Simulation summary

## Ga-Zn-O in the amorphous phase (Ga:Zn at. ratio 5:1), Ga atom (neighbours O at 1.85, 1.91 and 1.92 Å; nearest metal Zn at 2.86 Å; 1.73 Å from the defect) with the most spin in its sphere at an O vacancy with two H 2.3 and 2.4 Å away (charge +1; as H2; the missing O was bonded to 3 Ga; the metals nearest to the vacant site are Ga at 1.7 Å, Ga at 2.6 Å, Ga at 2.8 Å, Ga at 2.9 Å and Ga at 3.4 Å)
HSE06 on r2SCAN geometries results
remark: a learned potential made the glass; this form is never the stable one in HSE06
net s spin on the atom (in its PAW sphere): 0.212 electrons
net p spin on the atom (in its PAW sphere): 0.138 electrons
net d spin on the atom (in its PAW sphere): 0.001 electrons

## Ga-Zn-O in the amorphous phase (Ga:Zn at. ratio 2:1), Ga atom (neighbours O at 1.85, 1.88, 1.89, 1.97 and 2.04 Å; nearest metal Zn at 2.85 Å; 3.62 Å from the defect) at an O vacancy (charge +1; the missing O was bonded to 2 Ga and 1 Zn; nearest metals Ga at 1.6 Å, Zn at 1.8 Å, Ga at 3.1 Å, Zn at 3.3 Å and Ga at 3.5 Å)
LAK on r2SCAN geometries results
remark: a learned potential made the glass; this form is never the stable one in HSE06
net s spin on the atom (in its PAW sphere): 0.002 electrons
net p spin on the atom (in its PAW sphere): 0.001 electrons
net d spin on the atom (in its PAW sphere): 0.001 electrons

## a-InGaZnO4 model prepared by cooling at 270 K/ps, In atom (neighbours O at 2.08, 2.16 and 2.25 Å; nearest metal Ga at 3.14 Å; 3.79 Å from the defect) with the most spin in its sphere at an O vacancy holding one H (charge 0; as H on metal; the missing O was bonded to 2 In, 1 Ga and 1 Zn; nearest metals Ga at 1.8 Å, Zn at 2.0 Å, In at 2.3 Å, In at 3.6 Å and In at 3.7 Å)
r²SCAN results
remark: a learned potential made the glass; this form is never the stable one in HSE06
net s spin on the atom (in its PAW sphere): 0.192 electrons
net p spin on the atom (in its PAW sphere): 0.062 electrons
net d spin on the atom (in its PAW sphere): 0.005 electrons

## a-InGaZnO (In:Ga:Zn = 2:3:1), In atom (neighbours O at 2.13, 2.14, 2.17, 2.25 and 2.30 Å; H at 1.94 Å; nearest metal In at 3.16 Å; 1.94 Å from the defect) at an O vacancy holding one H (charge 0; as H on metal; the missing O was bonded to 3 In; nearest metals In at 2.0 Å, In at 2.1 Å, Ga at 2.4 Å, In at 2.6 Å and Ga at 3.1 Å)
r²SCAN results
remark: a learned potential made the glass; it may ionize in a larger cell; this form is never the stable one in HSE06
net s spin on the atom (in its PAW sphere): 0.009 electrons
net p spin on the atom (in its PAW sphere): 0.009 electrons
net d spin on the atom (in its PAW sphere): 0.003 electrons